Computed values

We ran rev-vdW-DF2 on adsorbed CH2CNHCH2 on Rh(111) and found that its shortest bond from adsorbate C to surface Rh is 1.99 Å, its shortest bond from adsorbate N to surface Rh is 2.15 Å, its longest C-H bond length within the adsorbate is 1.10 Å, its C-C bond length within the adsorbate is 1.43 Å, its longest C-N bond length within the adsorbate is 1.47 Å and its N-H bond length within the adsorbate is 1.03 Å.